Simulation summary

We ran BEEF-vdW on the neutral Va_In defect (7-fold site) in rhombohedral In4Rh3 (R-3m) (Rh-rich environment, 28 atoms per supercell) (remark: doubtful: it includes the strain energy of another functional's geometry) and found that its defect formation energy is 1.47 eV. When the S_Se defect in rhombohedral In2TeSe (R-3m) (1/7 substitution) is calculated with DFT (r2SCAN), the substitution energy is 0.12 eV. When the (100) surface of SrMgAg5 (I-4m2) (7.2 Å film) is calculated with DFT-PBEsol, the work function Φ is 4.05 eV. When the S_Te defect (site 2 of 3) in monoclinic Zn2SeTe (Cm) (1/9 substitution) is calculated with DFT (r2SCAN), the a-axis length is 15.35 angstrom, the cell length b is 4.134 angstrom, the unit-cell edge length c is 9.856 angstrom, the ⟨d⟩ from the doped site to its 4 NNs is 2.393 angstrom and the per-atom volume change ΔV/V_0 is -1.996 %.